{"compound": "hexagonal La2O3", "system": "Si–O complex (Si_La–O_i), charge -1, at a 4-fold site of O, C1 but nearly Cs symmetry, local vibrational mode: the 2nd highest of 5", "method": "r²SCAN", "remark": "the structure may be metastable in r2SCAN", "kinetic energy distribution (KED) fraction for the Si atom in the defect": 0.45, "fraction of the mode's kinetic energy on an O atom 1.67 Å from the defect's Si (larger fraction of 2 such atoms)": 0.32, "fraction of the mode's kinetic energy on an O atom 1.67 Å from the defect's Si (smaller fraction of 2 such atoms)": 0.20, "angle of the mode eigenvector to the crystallographic c axis at the defect's silicon atom [degrees]": 88}